First-principles data

With DFT-PBEsol, we obtain for neutral antisite Sc on the Zn sublattice in cubic Sc3ZnO [Pm-3m] (supercell size: 40 atoms) a density of states within about 0.4 eV of the Fermi level of 0.671 states/eV per atom. With r2SCAN+D3(BJ), we obtain for the (110) cubic YbGa surface [Pm-3m] (film thickness 12.4 Å) a work function of 3.36 eV.